formula  symmetry  theory  V/N [Å³/atom]
ZnCdSn2O6  R3  r2SCAN meta-GGA  12